DFT results

With r2SCAN+rVV10, we obtain for an O atom (bonded to 3 Ti of the surface) of reacted OH (split into O (on Ti) and H2O (with OH from the slab, with no bond to the surface)) on fully oxygen-covered TiN(111), with the O adatoms extending the N sublattice and a third of them carrying H (adsorbed at an areal density of 1.08/nm²) (remark: an idealized termination; other products may be lower) a length of the shortest bond from oxygen to surface titanium of 1.96 Å, a d_max(O–Ti_surf) of 1.97 Å and a perpendicular height above the outermost heavy atom of the adsorbate-free substrate of -0.1 Å. Calculations on a surface O atom (bonded to 2 Ti; 0.9 Å below the surface's top heavy atom; one of 6 alike) of hydroxylated anatase TiO2(001) at a terminal OH coverage of 4.7 nm⁻² with r2SCAN+rVV10 (remark: the real surface's full reconstruction is left out) yield a shortest O–Ti bond of 1.80 Å and a maximum bond distance r_max(O–Ti) of 1.82 Å.